Q: What does B1WC give for In3GaAs4 in No. 38 (remark: doubtful: it includes the strain energy of another functional's geometry)?
A: The energy of mixing from InAs and GaAs in the P42/mnm structure is 13.71 meV/atom.